First-principles data

Sr4TlSn3 (space group Pmm2); r2SCAN; Sn–Sn nearest-neighbor distance: 2.97 Å; distance between the nearest thallium and tin atoms: 3.02 Å; distance between the nearest strontium and thallium atoms: 3.43 Å; distance between the nearest strontium and tin atoms: 3.46 Å
La₅Zn₄Sn (space group P4/mmm), 119Sn Mössbauer spectrum; r2SCAN; Sn Mössbauer shift δ (w.r.t. CaSnO₃ or SnO₂): 2.14 mm/s; quadrupole splitting (QS) at the Sn site: 1.19 mm/s; electric field gradient (EFG) Vzz at tin nuclei: -14.4 ×10²¹ V/m²; Sn-site field-gradient asymmetry parameter: 0.00
ScAu₆Si₂ (space group P4/mmm); r2SCAN; Si–Si nearest-neighbor distance: 2.24 Å; distance between the nearest gold and silicon atoms: 2.45 Å; Au–Au nearest-neighbor distance: 2.96 Å; distance between the nearest scandium and silicon atoms: 3.16 Å
CuReF₆ (space group Cc); r2SCAN; average volume per atom: 12.5 Å^3/atom
CaV(CO₃)₂ (space group R3̄); HSE06; calculated Eg^dir: 3.85 eV
GaPO₃Se (space group P1); r2SCAN; single-crystal elastic constant C11: 57.7 GPa; single-crystal elastic constant C12: 10.2 GPa; single-crystal elastic constant C13: 11.6 GPa; single-crystal elastic constant C22: 61.3 GPa; single-crystal elastic constant C23: 18.5 GPa; single-crystal elastic constant C33: 73.6 GPa
IrZn4Ga (space group C2/c); r2SCAN; electric field gradient (EFG) Vzz at gallium nuclei: -16.1 ×10²¹ V/m²; Ga-site field-gradient asymmetry parameter: 0.30; Ga NQCC (absolute value): 66.6 MHz; highest zero-field quadrupole resonance frequency of the Ga nuclei: 33.8 MHz
CsCeMnO3 (space group Cmcm); HSE06; calculated Eg^dir: 2.42 eV
MnF₃ (space group Pbam); HSE06; max abs(m) in Mn atomic spheres: 3.30 Bohr magnetons; vs measured: MnF3 (monoclinic, C2/c): ordered moment 4 μB (for Mn, neutron diffraction)
Ca₂PdGe₃ (space group P6/mmm); r2SCAN; product of resistivity and electron mean free path along the least favourable axis: 44.1 ×10⁻¹⁶ Ω m²
Rb₂Au₃Tl (space group Pmma); r2SCAN; E_f: -0.33 eV per atom
NbPt12Sn3 (space group P4/mmm); r2SCAN; E_f: -0.46 eV per atom
CrO(PO₄) (space group Pnma); r²SCAN+U shifted to the HSE06 gap; a-axis refractive index at 589 nm: 2.12; refractive index n along [010] at λ = 589 nm: 2.05; refractive index for 589 nm light polarised parallel to the c-axis: 1.97
YPdPtAl (space group P6̄m2); r2SCAN; volume-normalized absorption cross section of a small nanosphere in water (400–700 nm): 26 μm²/μm³; volume-normalized absorption cross section of a small nanosphere in water (700–1350 nm): 4.7 μm²/μm³
MgNiCo₅O₁₂ (space group P1); r²SCAN+U+rVV10; distance between the nearest cobalt and oxygen atoms: 1.83 Å; distance between the nearest nickel and oxygen atoms: 1.85 Å; distance between the nearest magnesium and oxygen atoms: 2.09 Å
La₂ZrIrP₂O₂ (space group P4̄m2); r2SCAN; E_f: -2.31 eV per atom
Zn₂GeSe₄ (space group I4̄); r²SCAN shifted to the HSE06 gap; calculated excess of the optical onset over the energy gap: 0.06 eV; threshold energy for direct absorption of 10 per micrometer: 2.82 eV; direct contribution to the absorption coefficient at 589 nm: 1.2 per μm; photovoltaic efficiency limit of a 0.5 μm film from direct optical transitions: 20.1 %
C₂₄H₃₈Si₂ (space group P1̄); r²SCAN+rVV10; Si 3p orbital occupancy per atom: 1.9; band center ε_3p − E_VBM of occupied Si states: -5.30 eV; C 2p orbital occupancy per atom: 3.3; band center ε_2p − E_VBM of occupied C states: -5.30 eV; H 1s orbital occupancy per atom: 0.6; band center ε_1s − E_VBM of occupied H states: -5.45 eV
KYTeSe (space group R3m); r²SCAN+rVV10; mean Bader charge on potassium atoms: 0.79 e; mean Bader charge on yttrium atoms: 1.93 e; mean Bader charge on tellurium atoms: -1.32 e; mean Bader charge on selenium atoms: -1.41 e
V2Co9Ga (space group P4/mmm); r2SCAN; plasma energy: 3.27 eV; rms electron group velocity at EF: 2.51 ×10⁵ m/s; ρλ: 12.8 ×10⁻¹⁶ Ω m²; minimum plasma energy ħω_p: 1.97 eV; maximum plasma energy ħω_p: 3.75 eV; resistivity scaling figure of merit ρλ for the best axis: 9.54 ×10⁻¹⁶ Ω m²
Cs₅Nb₂S₄Br₉ (space group Immm); r²SCAN+rVV10; average Bader volume per Cs atom: 38.3 Å^3; average Bader volume per Nb atom: 12.5 Å^3; average Bader volume per S atom: 25.1 Å^3; average Bader volume per Br atom: 38.6 Å^3
Sc₄Ni₃Pd (space group R3̄m); r2SCAN; E_f: -0.57 eV per atom
Ta₂VC₃ (space group C2/m); r2SCAN; single-crystal elastic constant C44: 243 GPa; single-crystal elastic constant C55: 238 GPa; single-crystal elastic constant C66: 209 GPa; single-crystal elastic constant C15: -32.8 GPa; single-crystal elastic constant C25: 16.6 GPa; single-crystal elastic constant C35: -8.7 GPa
Na₂HgI₄ (space group Fd3̄m); r²SCAN+rVV10; I-site field-gradient asymmetry parameter: 0.00; I NQCC (absolute value): 778 MHz; highest zero-field quadrupole resonance frequency of the I nuclei: 233 MHz